First-principles data

According to r2SCAN meta-GGA, Y7Pd3 [P63mc] has a stiffness coefficient c11 of 90.9 GPa, a stiffness coefficient c12 of 46.8 GPa, a stiffness coefficient c13 of 42.9 GPa, a stiffness coefficient c33 of 77.2 GPa and a stiffness coefficient c44 of 15.8 GPa.
At the r2SCAN meta-GGA level, Ag2 In5 La4 [P2/m] shows an average Bader charge of La of 1.27 e, an average Bader charge of Ag of -0.87 e and an average Bader charge of In of -0.67 e.
At the r²SCAN+U level, monoclinic UMo5O16 shows an average Bader volume of U of 15.3 Å³, an average Bader volume of Mo of 9.7 Å³ and an average Bader volume of O of 14.2 Å³.
According to r2SCAN meta-GGA, SrAl5 [P6/mmm] has a Re ε_r at 633 nm wavelength of -12 and an imaginary part of the dielectric constant at a wavelength of 633 nm of 27.
According to r²SCAN+U, Hg3VTe2F6 [C2/m] has a hole band mass in a direction inclined at 2° to [100] of 4.3 m₀ and an effective mass of holes in the b direction of 10 m₀.
At the r2SCAN meta-GGA level, Na2BiScS4 [P2/m] shows an average electron effective mass of 1.10 m₀.
At the r2SCAN meta-GGA level, Li2Cu2PoO6 [C2/m] shows an electron density-of-states effective mass of 0.91 m₀, a CB effective density of states at 300 K of 2.2e+19 per cm³, a CB1–CB2 separation within the CBM spin channel of 0.36 eV, a hole eff. mass of 14 m₀, a m*_DOS,h of 18 m₀ and a hole effective density of states (Nv) at 300 K of 2e+21 per cm³.
At the r2SCAN meta-GGA level, In3 Ni1 Sr1 [I4mm] shows a bare conduction-electron plasma energy E_p of 5.22 eV, a first (lowest) plasmon energy of 11.16 eV, a −ε_1/ε_2 at 633 nm of 0.40, a solar absorptance at zero transmittance of 37 %, a luminous transmittance of a 10 nm thick film of 30 % and a width of the photon-energy range with hyperbolic dispersion of 0.00 eV.
At the r²SCAN shifted to the HSE06 gap level, Y3MnAlS7 [P63] shows a threshold energy for direct absorption of 1 per micrometer of 2.97 eV, a theoretical absorption onset relative to the band gap of 0.13 eV, a threshold energy for direct absorption of 10 per micrometer of 3.66 eV, a direct optical absorption coefficient α at λ = 589 nm of 0.00 per μm and a limiting efficiency of a 0.5-micrometre-thick solar cell based on the direct absorption spectrum of 4.7 %.
According to r²SCAN+U+rVV10, Cl6 In1 Mn1 Na2 [R3] has a formation energy from the elements of -1.62 eV atom⁻¹.
At the r²SCAN+U level, Cd1 Mn2 O6 Ti1 [R3] shows a formation energy from the elements of -2.26 eV atom⁻¹.
According to r2SCAN meta-GGA, Bi3 Cu1 S5 [C2/m] has an effective mass of holes in the b direction of 0.56 m₀, a hole band mass in a direction inclined at 2° to [100] of 0.79 m₀ and a hole effective mass m_h* at 2° from the (001) normal of 12 m₀.